PtNi3S6 [R32] was studied in HSE06 hybrid DFT (remark: doubtful: it includes the strain energy of another functional's geometry), where its relative energy E_rel (reference: R3 ordering) equals 2.419 meV/atom.

Within rev-vdW-DF2, ZrTiSnS₆ [R3̄] (R3̄ atomic arrangement with 100% mixed pairs) is found to have a relative energy E_rel (reference: R3 ordering) of 0.027 meV/atom.

As3SeS2Cl3 [P1] (P1 order with 40% unlike pairs) was studied in PET-OMat-S (machine-learned potential) (remark: doubtful: it includes the strain energy of another functional's geometry), where its relative energy E_rel (reference: R3 ordering) equals 71.70 meV/atom.